Simulation summary

silicon monovacancy near the interface of Al2O3 with the (001) face of silicon, 3.0 Å into the Si from interface 2, the lower (001) face of Si against Al2O3, at a site bonded to 4 Si by r2SCAN (remark: one site in one model; one charge is only metastable; a nearby site is lower; a lower state of another sort isn't counted; a broken-symmetry spin state; the same calculation in HSE06 missed its lab check) => ε(+1/0) − E_VBM, Si -0.09 eV
nickel monosilicide [Pnma], As–O complex, with As substituting for Si and O sitting off-center in the Ni vacancy,, MnP type structure, 96-site supercell, 4.28 Å apart, on lattice sites 3.93 Å apart, sharing no host neighbours, O beside 3 Si by r2SCAN (remark: not checked against measurements; may include binding to the vacancy beside O) => binding energy of the complex (positive if association is favoured) 0.019 eV